DFT results

Calculations on Zr4MnZn3 (P4/mmm) with DFT-r2SCAN (remark: metallic, and in good metals electrons carry most of the heat) yield a bulk over shear modulus of 2.46, a longitudinal sound speed of 4.75 km/s, a transverse sound speed of 2.44 km/s, a mean sound speed of 2.73 km/s, a Debye temperature of 307 K and a minimum lattice thermal conductivity of 0.77 W/(m K).
Calculations on AlCa2Ga3Pt4 (P-4m2, no. 115) with DFT-r2SCAN yield an interband ε2 (0.5 eV) of 87, an interband ε2 (0.75 eV) of 64, an interband ε2 (1 eV) of 50, an interband ε2 (1.25 eV) of 35, an interband ε2 (1.5 eV) of 25 and an interband ε2 (2 eV) of 16.
Calculations on Zr4FeCoP2 (Pm) with DFT-r2SCAN yield a largest spin moment within a sphere of 2.10 μB.
Calculations on CuIrPt6 (I4/mmm, no. 139) with DFT-r2SCAN yield a volume of 14.7 Å³ per atom.